compound; symmetry; theory; hole mass (harmonic mean over directions) [m_e]
CdCu₂Sr₂O₂Se₂; I4/mmm; r2SCAN+rVV10; 0.599